Computed values

At the DFT-HSE06 level, HgAsO3 (P-31m) shows a calculated bandgap energy of 2.6 eV.
At the DFT-HSE06 level, α-boric oxide shows a calculated direct gap Eg^dir of 8.71 eV.